Computed values

AlBPSb (space group R3m, no. 160); PBE; directionally averaged hole effective mass (harmonic mean): 0.240 m_0; GH: 58.11 GPa; Young's modulus E in the Hill approximation: 142.0 GPa; C11: 172.9 GPa; C12: 42.31 GPa
WMo3S8 (space group P-6m2, no. 187); PBE; directionally averaged hole effective mass (harmonic mean): 0.790 m_0